Task: estimate the r2SCAN meta-GGA result for Nb2V3Fe (space group R-3m) (+3% biaxial strain in the (0001) plane, other dimensions held).
Answer: lowest optical phonon frequency at Γ (imaginary shown as negative) 119.8 cm^-1